glaserite-type Rb1.5Na0.5RuO4, Cl substitutional on O (2-fold site), substitution level 1/24 / PBEsol / net spin moment of the cell 13 μB